First-principles data

| Crystal | Space group | Case | Functional | Remark | Result |
|---|---|---|---|---|---|
| clean Ru(0001) | - | C atom (in C6H14N; bonded to H, N and 2 C; one of 2 alike) of the adsorbed product of the step SiH3(NiPr2) → SiH3* + NiPr2*, coverage 0.99 per nm² | RPBE ΔSCF on r²SCAN+rVV10 geometries | its lab check passed, but had no case like this; the product may have lower forms | core-level C 1s binding energy (from the Fermi level, calibrated to one measured line) 285.22 eV |
| orthorhombic Pd5Ga3 | Pbam | r2SCAN structure, axes c < a < b | LAK + Boltzmann transport with a constant mean free path | the same calculation in r2SCAN missed its lab check; a component's sign depends on the scattering that is assumed | ordinary weak-field Hall coefficient at 295 K (negative if electron-like) (field along a) -1.94 ×10⁻¹⁰ m³/C; ordinary weak-field Hall coefficient at 295 K (negative if electron-like) (field along b) -4.78 ×10⁻¹⁰ m³/C; ordinary weak-field Hall coefficient at 295 K (negative if electron-like) (field along c) -3.44 ×10⁻¹⁰ m³/C; ordinary weak-field Hall coefficient at 295 K (negative if electron-like) (averaged over directions) -3.38 ×10⁻¹⁰ m³/C |
| amorphous SiO2 with 4.1 OH per nm² | - | GeH4 adsorbed, 1.45 nm² cell | r²SCAN+rVV10 | not checked against measurements; one patch of a glass that a learned potential made; the reference surface relaxed to a lower form; the slab has a lower form | molecular adsorption energy (negative if bound) -0.32 eV |
| gaseous Ge(OH)(acac) | - | name: (acetylacetonato)(hydroxo)germanium | B2GP-PLYP-D3(BJ)//ωB97X-D3(BJ) | not checked against measurements | vertical ionization energy 8.81 eV; adiabatic ionization energy 7.97 eV; vertical electron affinity -0.01 eV; adiabatic electron affinity 0.56 eV; anion vertical detachment energy 0.97 eV |
| Ta(NtBu)(NEt2)3 adsorbed on Si(100)-(2×1), with one OH and one H on each dimer, and every OH on the same side of the row | - | coverage 0.42 per nm², intact | r²SCAN+rVV10 | at best metastable, as a reacted form is lower in r2SCAN+rVV10 | shortest hydrogen bond (O-H···N, from the surface's H to the acceptor) 1.79 Å; largest change in Ta-N bond length on adsorption 0.027 Å; largest change in C-N bond length on adsorption 0.014 Å |
| bixbyite In2O3 | Ia-3 | S on O's site, net spin 0 μB at charge +6 and 1 μB at charge +5 | HISS | it has rearranged away from the named sites; the same atoms are lower as another defect; one charge is never the lowest (negative U); an unsure charge correction | mass-weighted displacement ΔQ between the charge states (+6/+5) 7.29 amu^½ Å; largest displacement of an atom between the charge states (+6/+5) 1.03 Å |
| Hf_S in free-standing monolayer 1T-HfS2 | - | - | HSE06 hybrid DFT | a charge is only barely stable; such values missed their lab check | transition level above valence band (0/-1) 2.12 eV; transition level below conduction band (0/-1) 0.06 eV; transition level relative to the vacuum level (0/-1) -4.93 eV; transition level above valence band (-1/-2) 2.59 eV; transition level below conduction band (-1/-2) -0.41 eV; transition level relative to the vacuum level (-1/-2) -4.47 eV |
| rhombohedral Pb2ZrTiO6 | R3m | silicon at the lead position, on the 3a site with 9 O neighbours at a mean 2.77 Å | HSE06 hybrid DFT | - | distance from the Si atom to its nearest neighbour, O (charge +2) 1.61 Å; displacement of the Si atom from the lattice site (charge +2) 1.13 Å; distance from the Si atom to its nearest neighbour, O (charge 0) 1.77 Å; displacement of the Si atom from the lattice site (charge 0) 0.71 Å |